Simulation summary

1. V3WCo4Ge4 [Pm]: r2SCAN meta-GGA ΔEf -0.2 eV atom⁻¹
2. RbPdF6 [R-3m]: r2SCAN meta-GGA ΔEf -1.8 eV atom⁻¹
3. V2Al [Fmmm]: PET-OMat-S (machine-learned potential) incompressibility 151 GPa
4. ScGa2YN4 [Pmm2]: WC (remark: doubtful: it includes the strain energy of another functional's geometry) ΔEf -1.0 eV atom⁻¹
5. TiNiSi-type TiPtGe: BLYP (remark: doubtful: it includes the strain energy of another functional's geometry) ΔEf -0.6 eV atom⁻¹
6. Ti3MoSi4C8 [R3m]: PET-OMat-S (machine-learned potential) stiffness matrix element C44 37.76 GPa, ν_VRH 0.321, polycrystalline longitudinal elastic wave velocity vl 8.405 km s⁻¹, vt (polycrystal) 4.314 km s⁻¹, θD from elastic constants 631.2 K
7. ordered Sr0.5Ca0.5PdAl2Si [C2], -1.2% biaxial strain in the (100) plane: PET-OMat-S (machine-learned potential) energy difference ΔE with respect to the unstrained lattice 2.660 meV atom⁻¹, mean in-plane normal stress in the tension-positive convention -1.839 GPa
8. Li2BaCrO4 [I-42m]: LC-ωPBE isotropic shear modulus μ (Hill approximation) 32.35 GPa, VRH Young's modulus 86.17 GPa, stiffness matrix element C11 139.8 GPa, stiffness matrix element C12 71.15 GPa, stiffness matrix element C13 56.12 GPa, stiffness matrix element C33 126.0 GPa